Calculations on ilmenite-type magnesium metastannate with r2SCAN yield a high-frequency dielectric constant ε∞ (r2SCAN) of 3.57.
With r2SCAN, we obtain for Zn2Si2AsP3 (C2) a high-frequency dielectric constant ε∞ (r2SCAN) of 9.84.